Simulation summary

Formula	Symmetry	System	Theory	Interatomic distance of the most elongated In-As neighbor pair at 17.5% applied shear strain [Å]	Interatomic distance of the most elongated In-As neighbor pair at 21% applied shear strain [Å]	Interatomic distance of the most elongated In-As neighbor pair at 24.5% applied shear strain [Å]	Interatomic distance of the most elongated In-As neighbor pair at 26.2% applied shear strain [Å]	Interatomic distance of the most elongated In-As neighbor pair at 27.1% applied shear strain [Å]	Interatomic distance of the most elongated In-As neighbor pair at 28% applied shear strain [Å]
indium arsenide (InAs)	F-43m, #216	in shear on (110) along [001], other stresses relaxed	r²SCAN	2.747	2.771	2.794	2.803	2.807	2.801